Within r2SCAN+rVV10, an isolated sheet of BN (space group P-6m2) (1 layer) is found to have an ionization potential of 6.04 eV.
The (11-20) face of ordered Ga0.5Al0.5N (space group P3m1) (4.8 Å film) was studied in DFT (LDA), where its ionization potential equals 5.74 eV.
The (11-20) face of O3-type NaFeO2 (9.2 Å film) was studied in DFT-r2SCAN (remark: not the ground state), where its ionization potential equals 3.61 eV.
Within DFT-r2SCAN, the (110) face of chalcopyrite CuInS2 (space group I-42d) (3.9 Å film) is found to have an ionization potential of 5.55 eV. As measured, CuInS2 (I-42d) has an ionisation energy of 5.05 eV.
The (100) face of RuGeS (space group Pmn21) (5.9 Å film) was studied in DFT-r2SCAN, where its ionization potential equals 4.67 eV.
The (100) face of ordered GaP0.8As0.2 (space group Imm2) (5.9 Å film) was studied in DFT-PBE, where its ionization potential equals 5.32 eV.
Within PW91, the (110) face of zinc-blende GaN (space group F-43m) (8.0 Å film) is found to have an ionization potential of 5.81 eV. When GaN (P63mc) is measured, the ionisation energy is 7.5 eV (p-type; sum of electron affinity and band gap).
Within LAK, the (11-20) surface of AgInGe2O6 (space group R-3) (10.4 Å film) is found to have an ionization potential of 7.19 eV.